DFT results

* (001)-oriented Pb2SO4F2 surface (C2/c, no. 15), 8.2 Å film: HSE06 electron affinity 1.61 eV
* (110)-oriented chalcopyrite BeGeAs2 surface, 15.3 Å film: MS2 electron affinity 4.72 eV
* (001)-oriented AuInTe2 surface (I-42m, no. 121), 6.9 Å film: HSE06 electron affinity 3.85 eV
* BaLaNO (R3m), (11-20) surface, 5.7 Å film: r2SCAN electron affinity 1.19 eV